Calculated properties

Q: What does r²SCAN give for cubic Ba2AuP in Fm-3m (-0.75% isotropic strain within the (111) plane)?
A: The E(ε) − E(0) is 0.752 meV/atom and the avg. in-plane stress (+ = tension) is -0.528 GPa.

Task: estimate the WC result for trigonal AgAlS2 in P3m1 (-1.6% isotropic strain within the (11-20) plane).
Answer: E(ε) − E(0) 5.334 meV/atom and avg. in-plane stress (+ = tension) -2.957 GPa

Q: What does r²SCAN give for trigonal ordered Sc0.25Al0.75N in P3m1 (+1% isotropic strain within the (0001) plane)?
A: The E(ε) − E(0) is 2.436 meV/atom and the avg. in-plane stress (+ = tension) is 3.516 GPa.

Q: What does PET-MAD-S 1.6 (machine-learned potential) give for In5Ga2P5As2 in R3m (+0.75% biaxial strain in the (0001) plane)?
A: The E(ε) − E(0) is 1.156 meV/atom and the avg. in-plane stress (+ = tension) is 0.988 GPa.